First-principles data

monoclinic Rb2SrSn2Se4 (010) surface (space group C2/m), 8.4 Å thick film; r2SCAN; electron affinity: 2.68 eV
IrCo2Cu2Al5 (space group C2/m), (010) surface, 8.0 Å film; HSE06; computed band gap: 0.00 eV
orthorhombic Zr5Ge3 (space group Fmmm), Si_Ge (9-fold site), 1 in every 12 substituted; r2SCAN; density of states within about 0.4 eV of the Fermi level: 0.860 states/eV per atom
rhombohedral KBr3 (space group R-3m); PET-MAD-S 1.6+D3(BJ) (machine-learned potential); formation energy: -1.17 eV per atom
trigonal Ba3ScNb2O9 (space group P-3m1); HSE06; density of states within about 0.4 eV of the Fermi level: 0.195 states/eV per atom
rhombohedral Ga7AlAs7Sb (space group R3m), Al_i⁰, 48-atom supercell, elemental reference states; PET-OMat-S (machine-learned potential); formation energy: 1.48 eV
PbZrF6, thin film exposing the (110) face, thickness ≈ 9 Å, Cl substituted for the outermost F; HSE06; ionization potential: 8.61 eV
monoclinic NaLiB12C2 (space group Pm); MN15-L; mean electron effective mass: 0.30 electron masses
rhombohedral Mn5Al8, Ta_Mn (next to 7 Al and 5 Mn), 1 in every 10 substituted; r2SCAN; lattice constant a: 12.99 Å; lattice constant c: 7.959 Å; mean distance from the doped site to its 12 nearest neighbours: 2.760 Å; change in volume per atom: 3.304 %
trigonal ordered Hf0.8Ti0.2S2 (space group P-3m1), V_S⁰ (site 2 of 5), cell size N_atoms = 45; B3LYP (remark: doubtful); computed widest gap near the Fermi level: 1.107 eV
BiGaO3 (space group Cm), neutral Ga-on-Bi antisite, 30-atom cell, from the pure elements; r²SCAN+D3(BJ)-ATM; formation energy: 0.04 eV
orthorhombic Ta2MoPt5 (space group Cmmm); r2SCAN; volume: 15.6 Å³ per atom